DFT results

formula; case; method; remark; result
2H-MoS2 (P63/mmc) with Tc on 4.17% of the Mo sites (7.7×10²⁰ cm⁻³); bulk layered crystal, periodic array of neutral dopants, at the undoped r2SCAN+rVV10 lattice, site symmetry mm2, no spin-orbit coupling; r2SCAN on r2SCAN+rVV10 geometries; "not checked against measurements; another form is close in energy, and other methods may prefer it"; energy of the conduction valley at K relative to the band edge (undoped host) 0.065 eV
hexagonal 2H-MoTe2 (P63/mmc) with Te sites 2.08% occupied by C (5.4×10²⁰ dopants/cm³); bulk layered crystal, periodic array of neutral dopants, at the undoped r2SCAN+rVV10 lattice, no spin-orbit coupling; r2SCAN on r2SCAN+rVV10 geometries; not checked against measurements; "energy of the conduction valley at K relative to the band edge (undoped host) 0.139 eV; change on doping in the energy of the conduction valley at K relative to the band edge -0.038 eV; depth of the valence valley at K below the valence band edge (undoped host) 0.071 eV; change on doping in the depth of the valence valley at K below the valence band edge -0.081 eV"
hexagonal 2H-MoS2 (P63/mmc) with Mo sites 3.12% occupied by Ta (5.8×10²⁰ dopants/cm³); bulk layered crystal, periodic array of neutral dopants, at the undoped r2SCAN+rVV10 lattice, no spin-orbit coupling; r2SCAN on r2SCAN+rVV10 geometries; not checked against measurements; "energy of the conduction valley at K relative to the band edge (undoped host) 0.064 eV; change on doping in the energy of the conduction valley at K relative to the band edge 0.004 eV"